Simulation summary

With r2SCAN+rVV10, we obtain for LuSBr [No. 59] a mean Lu on-site force constant of 148 N/m, a mean S on-site force constant of 127 N/m and a mean Br on-site force constant of 68 N/m.